Computed values

Formula & Space group & System & Method & Remark & Result & experiment \\
\hline
GaSm$_4$SbS$_9$ & #41 & structure from r2SCAN relaxation & DD-r2SCANH & 4f levels left out & calculated bandgap energy 3.38 eV & optical gap 2.23 eV (orthorhombic) \\
tetragonal Mn$_2$Sb & - & - & vdW-DF-cx & - & spin moment per Mn atom 3.14 Bohr magnetons & ordered moment 3.87 μB (Cu2Sb type, for Mn, Mn II site) \\